Calculated properties

crystal; symmetry; case; functional; remark; result
zinc monoselenide; F-43m; intrinsic SF on (111), repeated every 46 Å; HSE06 on r²SCAN geometries; a shift away from the gap comes only from the repetition; "calculated bandgap narrowing -0.003 eV; ΔE_VBM (E_VBM minus that of the perfect crystal) 0.006 eV; conduction band offset relative to the perfect crystal (positive upward) 0.009 eV"
cadmium(II) sulfide; P6_3mc; I1 stacking fault on (0001), under 3% compressive strain along the plane's normal, counting the work against that constant stress, repeated every 49 Å; TASK on r²SCAN geometries; not checked against measurements; "calculated bandgap narrowing 0.021 eV; ΔE_VBM (E_VBM minus that of the perfect crystal) 0.006 eV; conduction band offset relative to the perfect crystal (positive upward) -0.015 eV"
aluminium nitride; P6_3mc; (10-10) IDB*, under 2% tensile biaxial strain in the plane, repeated every 30 Å; HSE06 on r²SCAN geometries; not checked against measurements; "calculated bandgap narrowing 0.084 eV; ΔE_VBM (E_VBM minus that of the perfect crystal) 0.078 eV; conduction band offset relative to the perfect crystal (positive upward) -0.005 eV; calculated energy gap Eg of the pristine crystal (no fault) 5.384 eV"
AlSb; F-43m; antiphase boundary on (110), after sliding sideways from the ideal structure, under 3% tensile strain along the plane's normal, counting the work against that constant stress, repeated every 32 Å; r²SCAN; not checked against measurements; "calculated bandgap narrowing 0.290 eV; ΔE_VBM (E_VBM minus that of the perfect crystal) 0.139 eV; conduction band offset relative to the perfect crystal (positive upward) -0.151 eV"
carborundum; F-43m; (111) coherent twin boundary, a rotation twin, under 3% tensile strain along the plane's normal, counting the work against that constant stress, repeated every 36 Å; HSE06 on r²SCAN geometries; "not checked against measurements; a shift away from the gap comes only from the repetition; not converged with the faults' spacing"; "calculated bandgap narrowing -0.055 eV; ΔE_VBM (E_VBM minus that of the perfect crystal) 0.015 eV; conduction band offset relative to the perfect crystal (positive upward) 0.070 eV"
gallium monoarsenide; F-43m; antiphase boundary with (110) as its boundary plane, after sliding sideways from the ideal structure, under 3% tensile strain along the plane's normal, counting the work against that constant stress, repeated every 31 Å; r²SCAN; not checked against measurements; "calculated bandgap narrowing 0.225 eV; ΔE_VBM (E_VBM minus that of the perfect crystal) 0.163 eV; conduction band offset relative to the perfect crystal (positive upward) -0.062 eV"
indium monoarsenide; F-43m; antiphase boundary with (110) as its boundary plane, after sliding sideways from the ideal structure, under 2% compressive biaxial strain in the plane, repeated every 30 Å; HSE06 on r²SCAN geometries; not checked against measurements; "calculated bandgap narrowing 0.186 eV; ΔE_VBM (E_VBM minus that of the perfect crystal) 0.153 eV; conduction band offset relative to the perfect crystal (positive upward) -0.034 eV; calculated energy gap Eg of the pristine crystal (no fault) 0.396 eV"
elemental silicon; Fd-3m; intrinsic SF on (111), under 3% compressive strain along the plane's normal, counting the work against that constant stress, repeated every 52 Å; HSE06 on r²SCAN geometries; "not checked against measurements; a shift away from the gap comes only from the repetition"; "calculated bandgap narrowing -0.003 eV; ΔE_VBM (E_VBM minus that of the perfect crystal) -0.011 eV; conduction band offset relative to the perfect crystal (positive upward) -0.008 eV"
boron nitride; F-43m; (111) coherent twin boundary, a rotation twin, under 2% tensile biaxial strain in the plane, repeated every 36 Å; HSE06 on r²SCAN geometries; "not checked against measurements; a shift away from the gap comes only from the repetition"; "calculated bandgap narrowing -0.062 eV; ΔE_VBM (E_VBM minus that of the perfect crystal) -0.005 eV; conduction band offset relative to the perfect crystal (positive upward) 0.056 eV"
zinc monoxide; P6_3mc; (11-20) IDB*, repeated every 29 Å; TASK on r²SCAN geometries; "not checked against measurements; a shift away from the gap comes only from the repetition"; "calculated bandgap narrowing 0.004 eV; ΔE_VBM (E_VBM minus that of the perfect crystal) 0.022 eV; conduction band offset relative to the perfect crystal (positive upward) 0.018 eV"